Calculated properties

crystal, system, functional, remark, result
S diffusion along the coincidence interface of Ru(0001) with Ti-terminated TiN(111), "matched at 16:13 surface cells, rotated by 13.9°, TiN strained by 0.3% and 0.3%", RPBE, the same calculation in r2SCAN missed its lab check; an idealized interface, energy barrier for migration along [2-1-10] of the pair formed by S on a Ru site and a Ru vacancy 2.58 eV; energy barrier for migration along [01-10] of the pair formed by S on a Ru site and a Ru vacancy 2.58 eV; sulfur interstitial or interstitialcy migration barrier in the [2-1-10] direction 1.64 eV; sulfur interstitial or interstitialcy migration barrier in the [01-10] direction 1.64 eV
S diffusion in bulk hcp Ru, -, r2SCAN meta-GGA, this method missed its lab check, S_Ru–V_Ru pair migration barrier 1.63 eV; migration barrier of the S interstitial or interstitialcy 0.90 eV